Calculated properties

bare, unpassivated (0001) surface of the α polymorph of Al2O3, surface Al atom (bonded to 3 O, and to N of the adsorbate; 0.4 Å above the adsorbate-free surface's top heavy atom) beside intact adsorbed SiMe3(NHSiMe3), θ = 0.73 nm⁻² / r2SCAN+rVV10 / bond distance R(Al–O) 1.73 Å / interatomic distance of the Al-N bond (substrate to adsorbate) 2.04 Å